First-principles data

B$_4$TaTi [Cmcm] | r2SCAN | ΔH$_f$: -0.9 eV/atom
GaSc$_4$Zn [I422] | r2SCAN | ΔH$_f$: -0.3 eV/atom
AuNa$_3$O [Pm-3m] | r2SCAN | ΔH$_f$: -0.9 eV/atom
hexagonal yttrium hydroxide | r2SCAN+rVV10 | ΔH$_f$: -2.2 eV/atom [experiment: formation enthalpy -337.6 kcal/mol (298 K)]
In2Nb3S6 [R32] | r2SCAN+rVV10 | ΔH$_f$: -1.1 eV/atom
Gd$_3$CHSe$_2$ [P6$_3$/mmc] | PBE | ΔH$_f$: -1.2 eV/atom
CsF$_5$Zr [Imma] | r2SCAN | ΔH$_f$: -3.8 eV/atom
ZrSiB [Cmcm] | r2SCAN | ΔH$_f$: -0.6 eV/atom
Tl2MgMnO6 [R-3] | r2SCAN | ΔH$_f$: -1.6 eV/atom
CuF$_8$Sn [Cmmm] | optB86b-vdW | ΔH$_f$: -1.7 eV/atom
BaFe4S5 [Imma] | r2SCAN+rVV10 | ΔH$_f$: -0.9 eV/atom
O$_4$Pb$_5$S [P4/nmm] | r2SCAN+rVV10 | ΔH$_f$: -1.1 eV/atom
Al$_4$FeHfIn [P4/mmm] | r2SCAN | ΔH$_f$: -0.3 eV/atom
ordered Mg$_{0.25}$Zn$_{0.75}$S [P-43m] | r2SCANh | ΔH$_f$: -1.2 eV/atom
Cl$_4$STl$_6$ [P4/mnc] | r2SCAN+rVV10 | ΔH$_f$: -1.0 eV/atom [experiment: Cl4STl6 (phase not stated): formation enthalpy -928.1 kJ/mol (298 K, EMF)]
aluminum molybdenum chloride AlMoCl6 [#148] | r2SCAN+U+rVV10 | ΔH$_f$: -1.5 eV/atom